| Compound | Symmetry | Method | Result |
|---|---|---|---|
| CuRu<sub>3</sub>Sc<sub>2</sub> | R-3m | r²SCAN | nearest neighbours (Ru–Cu) 2.55 Å; nearest neighbours (Sc–Ru) 2.98 Å |
| CoCeGe | P4/nmm | r²SCAN | nearest neighbours (Co–Ge) 2.45 Å; nearest neighbours (Ce–Co) 2.92 Å |
| AlCs<sub>5</sub>H<sub>8</sub> | I-4 | r2SCAN+rVV10 | nearest neighbours (Al–H) 1.63 Å; nearest neighbours (Cs–H) 2.94 Å |
| La4Ni2GaGe4 | C2/m | r²SCAN | nearest neighbours (Ni–Ge) 2.40 Å; nearest neighbours (Ga–Ge) 2.92 Å; nearest neighbours (La–Ge) 3.08 Å |